Simulation summary

inverse perovskite K3AuO(110) on a rhombohedral Ba3W2O9(01-12) substrate by r²SCAN+rVV10 -> interface separation energy 0.65 J/m^2, shortest nearest-neighbour distance across the interface 2.34 Å, interface dipole -1.63 eV
C2/m Nb2Se(001) on Pm-3m SrMg(110) by r²SCAN+rVV10 -> interface separation energy 1.35 J/m^2, shortest nearest-neighbour distance across the interface 2.74 Å, V_CPD 0.70 eV
CrB-type YSi(111) with a TiN(001) overlayer by r²SCAN+rVV10 -> work of interfacial separation per unit area 1.31 J/m^2, W_ad (capped at 2γ_metal) 1.31 J/m^2, Young's contact angle 106 deg, interface distance d_int 1.83 Å
face-centered cubic Pd(111) on a monoclinic CaGa4O7(100) substrate by r²SCAN+rVV10 (remark: this method failed a lab check: work of separation) -> interface separation energy 1.80 J/m^2
hexagonal SrCuAs(0001) on a thortveitite-type In2Si2O7(010) substrate by r²SCAN+rVV10 -> interface separation energy 2.39 J/m^2, shortest nearest-neighbour distance across the interface 2.27 Å, interface dipole -2.84 eV
I4/mmm MoSi2(001) on I-4 Ni3P(110) by r²SCAN+rVV10 -> interface separation energy 3.10 J/m^2, shortest nearest-neighbour distance across the interface 2.18 Å, V_CPD -0.26 eV
tetragonal Ba3SiO5(001) on a monoclinic HfZrO4(001) [ferroelectric hafnia (100)] substrate by r²SCAN+rVV10 -> interface separation energy 1.69 J/m^2, shortest nearest-neighbour distance across the interface 2.01 Å, interface dipole -3.75 eV
rhombohedral KErS2(0001) on a cubic MgTe2(110) substrate by r²SCAN+rVV10 -> interface separation energy 0.25 J/m^2, shortest nearest-neighbour distance across the interface 3.32 Å, interface dipole -1.83 eV
Cmcm InBr(111) on I41/amd TiO2(101) by r²SCAN+rVV10 -> interface separation energy 0.51 J/m^2, shortest nearest-neighbour distance across the interface 2.34 Å, interface dipole -0.53 eV
Pnma SrY2O4(001) on R3m InSe(0001) by r²SCAN+rVV10 -> interface separation energy 0.38 J/m^2, shortest nearest-neighbour distance across the interface 2.95 Å, interface dipole -0.12 eV
cubic GaSb(110) on a B1 MgO(100) substrate by r²SCAN+rVV10 -> interface separation energy 0.27 J/m^2, shortest nearest-neighbour distance across the interface 3.26 Å, interface dipole 0.10 eV
cubic TiIr3(111) on a cubic PdCu3(111) substrate by r²SCAN+rVV10 -> interface separation energy 4.29 J/m^2, shortest nearest-neighbour distance across the interface 2.59 Å, V_CPD 0.40 eV
rhombohedral InSe(0001) on a cubic CdS(111)A substrate by r²SCAN+rVV10 -> interface separation energy 0.37 J/m^2, shortest nearest-neighbour distance across the interface 3.03 Å, interface dipole -0.39 eV
cubic Ca3BiN(110) on an orthorhombic inverse perovskite Sr3SiO(100) substrate by r²SCAN+rVV10 -> interface separation energy 1.81 J/m^2, shortest nearest-neighbour distance across the interface 2.45 Å, interface dipole 0.09 eV
cubic VH2(110) on a hexagonal AcBr3(10-11) substrate by r²SCAN+rVV10 (remark: this method failed a lab check: work of separation) -> interface separation energy 0.69 J/m^2
tetragonal Ga2AsP(100) [zincblende (110)] on a cubic BAs(110) substrate by r²SCAN+rVV10 -> interface separation energy 1.33 J/m^2, shortest nearest-neighbour distance across the interface 1.98 Å, interface dipole -0.47 eV
α-Co2Si(001) on an orthorhombic Rh2S3(010) substrate by r²SCAN+rVV10 (remark: this method failed a lab check: work of separation) -> interface separation energy 3.09 J/m^2
MnP-type PtSi(011) with a Tl(0001) overlayer by r²SCAN+rVV10 -> work of interfacial separation per unit area 1.36 J/m^2, W_ad (capped at 2γ_metal) 0.94 J/m^2, Young's contact angle 0 deg, interface distance d_int 2.18 Å
P4/nmm SnO(001) on Pna21 BiInO3(110) by r²SCAN+rVV10 -> interface separation energy 0.24 J/m^2, shortest nearest-neighbour distance across the interface 3.36 Å, interface dipole -0.17 eV
cubic Mg2Ge(111) on a monoclinic NdS2(011) substrate by r²SCAN+rVV10 -> interface separation energy 1.02 J/m^2, shortest nearest-neighbour distance across the interface 2.49 Å, interface dipole 0.04 eV
orthorhombic YAlO3(100) on a M-LiTa3O8(110) substrate by r²SCAN+rVV10 -> interface separation energy 1.82 J/m^2, shortest nearest-neighbour distance across the interface 1.86 Å, interface dipole -1.46 eV
tetragonal Ta2B(211) on a cubic InAs(110) substrate by r²SCAN+rVV10 (remark: this method failed a lab check: work of separation) -> interface separation energy 2.22 J/m^2
cubic InAs(110) on a t-HfO2(100) substrate by r²SCAN+rVV10 -> interface separation energy 0.77 J/m^2, shortest nearest-neighbour distance across the interface 2.18 Å, interface dipole 0.96 eV
fluorite-type ThO2(110) with a CuZn(110) overlayer by r²SCAN+rVV10 (remark: this method failed a lab check: a work of adhesion's change between two substrates) -> work of interfacial separation per unit area 0.94 J/m^2, W_ad (capped at 2γ_metal) 0.94 J/m^2, Young's contact angle 115 deg
rhombohedral BaTiO3(11-20) on a tetragonal BaSrTi2O6(100) [perovskite (110)] substrate by r²SCAN+rVV10 -> interface separation energy 2.89 J/m^2, shortest nearest-neighbour distance across the interface 1.93 Å
tetragonal Sr2Nb5O9(001) on an orthorhombic Si2N2O(010) substrate by r²SCAN+rVV10 (remark: this method failed a lab check: work of separation) -> interface separation energy 2.18 J/m^2
C2/m Pt3Si(110) on I41/amd YSi2(001) by r²SCAN+rVV10 -> interface separation energy 3.75 J/m^2, shortest nearest-neighbour distance across the interface 2.31 Å, V_CPD 0.94 eV
hexagonal LaZn5(0001) on a Fe2P-type Pd2Si(11-21) substrate by r²SCAN+rVV10 -> interface separation energy 2.87 J/m^2, shortest nearest-neighbour distance across the interface 2.39 Å, V_CPD -0.61 eV
hexagonal V2AlC(0001) on an orthorhombic Si2N2O(010) substrate by r²SCAN+rVV10 (remark: this method failed a lab check: work of separation) -> interface separation energy 3.47 J/m^2
hexagonal ZrB2(11-20) on a ferroelectric orthorhombic HfO2(100) substrate by r²SCAN+rVV10 (remark: this method failed a lab check: work of separation) -> interface separation energy 2.31 J/m^2
I4/mmm SrGa4(101) on R3m MoS2(0001) by r²SCAN+rVV10 (remark: this method failed a lab check: work of separation) -> interface separation energy 0.87 J/m^2
Pm-3m Pd3Sn(111) on Pnma LaGaO3(110) by r²SCAN+rVV10 (remark: this method failed a lab check: work of separation) -> interface separation energy 0.97 J/m^2